Calculated properties

When orthorhombic Nb4TeSe (Imma) is calculated with HISS, the D(E) averaged from about 0.4 eV below to about 0.4 eV above EF is 0.457 states/eV per atom.
When trigonal FeSc5Te6 (P-31m) is calculated with r²SCAN, the D(E) averaged from about 0.4 eV below to about 0.4 eV above EF is 0.675 states/eV per atom, the electron spin polarization in an energy window around EF is -16.89 % and the largest on-site spin moment is 2.932 μB.